Simulation summary

Q: What does rev-vdW-DF2 give for MnPtAs (P42/mmc) (on the lattice of MnPtSb)?
A: The net moment is 1.51 μB/atom.

Q: What does r2SCAN give for RbLi7Mn2O6 (C2/m, No. 12)?
A: The net moment is 0.00 μB/atom.